[DFT-PBE] CsCl-type BrCs, (110)-oriented surface, 6.0 Å film (remark: doubtful: it includes the strain energy of another functional's geometry): γ_surf = 0.10 J/m^2
[MACE-MPA-0 (machine-learned potential)] BiNa2Sn5 (I4/mmm, tetragonal): bulk elastic modulus = 39 GPa
[DFT-PBEsol] C2Ni6S2Sc (Pm, monoclinic): ΔH_f = -0.25 eV/atom
[DFT-PBE] rhombohedral F3Ga, silicon atom occupying a gallium lattice site, 1 in 8: calculated widest DOS gap near the Fermi level E_F = 4.086 eV, calculated energy gap between occupied and unoccupied states = 0.000 eV [experiment: undoped F3Ga (R-3c): band gap = 9.8 eV]